Computed values

formula, symmetry, system, method, remark, result
Br⁺ loss from the rearranged gas-phase CHFBr2⁺ ion to give CHFBr, -, -, ωB97M-V//ωB97X-D3(BJ), not checked against measurements, dissociation energy at 0 K 4.13 eV
Hf2Pd, I4/mmm, r2SCAN structure, HSE06 + Boltzmann transport with a constant mean free path, the same calculation in r2SCAN missed its lab check, apparent carrier density from the size of the mean Hall coefficient at 295 K 4.29 ×10²² cm⁻³; Hall mobility at 295 K per nm of mean free path 1.21 cm²/(V s)
CaCo2Si2, I4/mmm, r2SCAN structure, LAK + Boltzmann transport with a constant mean free path, not checked against measurements, "transverse orbital magnetoresistance Δρ/ρ (averaged over three axes, with field times mean free path at 100 T nm) 0.33 %; transverse orbital magnetoresistance Δρ/ρ (averaged over three axes, with field times mean free path at 1000 T nm) 12 %; longitudinal orbital magnetoresistance Δρ/ρ (averaged over three axes, with field times mean free path at 100 T nm) 0.11 %; longitudinal orbital magnetoresistance Δρ/ρ (averaged over three axes, with field times mean free path at 1000 T nm) 5.5 %"
wurtzite GaN, P63mc, "In on Ga's site, neutral, 1e20 defects/cm³, 300 K, relaxation-time approximation", r2SCAN + T-matrix and Boltzmann transport, this method missed its lab check, phonon frequency (below which 50% of the heat is carried) 2.4 THz; phonon mean free path (below which 50% of the heat is carried) 580 nm